First-principles data

PbK2Cl6 (P21/c) was studied in r2SCAN+rVV10, where its density equals 3.27 g/cm³, its energy above competing phases equals -23 meV/atom and its cohesive energy equals 3.02 eV/atom.
Within r2SCAN, NaVO3 (P4mm) is found to have a density of 3.49 g/cm³, an energy above competing phases of 76 meV/atom and a cohesive energy of 5.28 eV/atom. Experiment gives NaVO3 (β, metamunirite, Pnma) a density of 2.92 g/cm³ (calculated from unit cell, X-ray).
Cs2BeCrBr6 (P21/m) was studied in r2SCAN+rVV10, where its density equals 3.96 g/cm³, its energy above competing phases equals 25 meV/atom and its cohesive energy equals 3.31 eV/atom.
Within r2SCAN, CrAgSe2 (Fd-3m) is found to have a density of 6.66 g/cm³, an energy above competing phases of 51 meV/atom and a cohesive energy of 3.38 eV/atom.
TaPbCsO5 (C2/m) was studied in r2SCAN, where its density equals 7.19 g/cm³ and its cohesive energy equals 5.30 eV/atom.
Within r2SCAN+rVV10, ordered Na0.5Li0.5AgS (P-4m2) is found to have a density of 4.54 g/cm³, an energy above competing phases of 79 meV/atom and a cohesive energy of 3.25 eV/atom.
PdCs2ClF3 (Amm2) was studied in r2SCAN, where its density equals 4.21 g/cm³, its energy above competing phases equals -11 meV/atom and its cohesive energy equals 3.55 eV/atom.
Within r2SCAN, Sc2Ti2CuP4 (P-6m2) is found to have a density of 4.23 g/cm³, an energy above competing phases of 77 meV/atom, a cohesive energy of 5.13 eV/atom and a states at Fermi level of 0.36 per eV per atom.
Within r2SCAN+rVV10, OsSr4O6Cl (P4/mmm) is found to have a density of 5.07 g/cm³ and a cohesive energy of 5.31 eV/atom.
alpha-AlCuCl4 was studied in r2SCAN+rVV10, where its density equals 2.75 g/cm³, its energy above competing phases equals 7 meV/atom and its cohesive energy equals 3.63 eV/atom.
PaLiF6 (Fm-3m) was studied in r2SCAN, where its density equals 4.19 g/cm³, its energy above competing phases equals 15 meV/atom and its cohesive energy equals 5.48 eV/atom.
Within r2SCAN+D4, C5H2NCl5 (Cm) (treated as non-magnetic) is found to have a density of 1.74 g/cm³.
AlOs2Mn2 (I4/mmm) was studied in r2SCAN, where its density equals 12.72 g/cm³, its cohesive energy equals 5.49 eV/atom and its states at Fermi level equals 0.42 per eV per atom.
Within r2SCAN, Ni17Pr2 (P63/mmc) is found to have a density of 8.84 g/cm³, an energy above competing phases of 17 meV/atom and a states at Fermi level of 0.96 per eV per atom.
Within PBE, Ru2BaP2 (I4/mmm) is found to have a density of 6.64 g/cm³, a cohesive energy of 5.43 eV/atom and a states at Fermi level of 0.34 per eV per atom.
Within r2SCAN+U, VCr2O6 (Fdd2) is found to have a density of 4.78 g/cm³, an energy above competing phases of 33 meV/atom and a states at Fermi level of 0.17 per eV per atom.